DFT results

formula, space group, system, method, remark, result, experiment
ordered ZrBr0.5Cl2.5, Amm2, "S_{Br} center, substituted fraction x = 1/4", rev-vdW-DF2, -, DOS within ~0.4 eV of EF 0.307 states/eV per atom, -
Mo2 Ta1 W5, I4/mmm, -, HSE06 hybrid DFT, -, DOS within ~0.4 eV of EF 0.330 states/eV per atom, -
Al1 As1 In3 N2 P1, P1, -, PET-OMat-S (machine-learned potential), -, mixing energy relative to In3AlN2As2 and In3AlN2P2 in the Pm structure 3.365 meV per atom, -
Al4 Pt2 Rh1 Ru1, P4mm, "V_{Al}^0 center (next to 8 Pt), 32-atom simulation cell, with respect to the elemental phases", r2SCAN meta-GGA, -, ΔEf 1.35 eV, -
Cs4 H1 I1 Te1, I4mm, -, PET-OMat-S (machine-learned potential), -, G_VRH 4.80 GPa; VRH-averaged elastic modulus E 12.26 GPa; single-crystal elastic constant C11 15.89 GPa; single-crystal elastic constant C12 3.56 GPa; single-crystal elastic constant C13 6.86 GPa; single-crystal elastic constant C33 17.32 GPa, -
Ag2 Al8 Cu3(110) surface, Cmmm, 6.8 Å thin film, HSE06 hybrid DFT, -, calculated band gap Eg 0.00 eV, -
Cl6 Cs1 In1 V1, P312, "neutral interstitial vanadium, 27 atoms per supercell", r2SCAN meta-GGA, not the ground state, total spin moment per cell 8 μ_B; maximum spin magnetic moment on a single atom 2.483 μ_B, -
Ga1 Mg1 Pd4 Zn2, P4/mmm, "V_{Zn}^0 center (next to 4 Ga and 8 Pd), 32 atoms per supercell", r2SCAN meta-GGA, -, average outward displacement of the defect's nearest neighbors -0.036 Å; maximum host-atom displacement 0.076 Å, -
Mg2NiBr6, C2/m, "sheet, 1 layer", rVV10, -, cleaving energy 0.26 J/m^2, -
Al1 Co2 Mn1, Fm-3m, "Ni_{Mn} center, substituted fraction x = 1/8", DFT (PBEsol), -, substitution energy 0.46 eV, -
Ag2 Ru1 Sc3, -, "(110) film, ~9 Å thick, indexed on the ordered crystal's axes", HSE12, -, calculated band gap Eg 0.00 eV, -
RhCu4Al5, P4/m, "(110) surface, 9.3 Å film", DFT (PBEsol), -, work function Φ 4.33 eV, -
Ca2 Mg1 S3, P-3m1, "Zn_{Mg} center, substituted fraction x = 1/4", DFT (PBEsol), -, substitution energy 2.11 eV, -
Al2 Ga2 N1 P3(11-20) surface, R3m, 9.2 Å thin film, HISS, -, calculated band gap Eg 2.24 eV, -
half-Heusler HfRuSb, -, "Sb_{Ru}^0 center, 24-atom simulation cell, with respect to the elemental phases", HSE06 hybrid DFT, doubtful: it includes the strain energy of another functional's geometry, ΔEf -0.09 eV, -
Al1 O6 Sr2 Zr1, Fm-3m, "V_{Sr}^0 center, 30 atoms per supercell", r2SCAN meta-GGA, -, DOS within ~0.4 eV of EF 0.633 states/eV per atom, -
MgVO3, Cmcm, "(010) surface, 15.2 Å film", HSE06 hybrid DFT, -, surface energy 0.81 J/m^2, -
Cu5 Pt6 Sb1(001) surface, Immm, 17.8 Å thin film, HSE06 hybrid DFT, doubtful: it includes the strain energy of another functional's geometry, surface energy 1.89 J/m^2, -
TlSbO4, Cmmm, "(010) surface, 10.8 Å film", HSE06 hybrid DFT, -, ionization potential 8.38 eV, -
moissanite-6H (SiC), -, "Te_{Si} center (site 1 of 3), substituted fraction x = 1/24", HSE06 hybrid DFT, -, calculated largest gap near EF 2.189 eV; calculated HOMO-LUMO energy gap ΔEHL 0.000 eV; maximum spin magnetic moment on a single atom 0.000 μ_B, "undoped SiC (6H, P63mc): band gap = 3.0 eV (300 K)"
As1 Ir1 Sb1(001) surface, P2_1/c, 5.9 Å thin film, r2SCAN meta-GGA, -, work function Φ 4.67 eV, -
C2 N1 Zr6, P-31m, "Nb_{Zr} center, substituted fraction x = 1/18", r2SCAN meta-GGA, "doubtful: the cells may differ in a second way, such as a distortion that only some of them made, so their differences needn't come from the stated change", lattice parameter a 5.728 Å, -
Ag2 Ge1 Te3(110) surface, Cmc2_1, 6.6 Å thin film, HISS, -, CBM depth below vacuum 4.15 eV, -
MgLaPtGe2, I-4m2, "neutral La-on-Mg antisite, 25-atom cell", AM05, -, DOS within ~0.4 eV of EF 0.294 states/eV per atom, -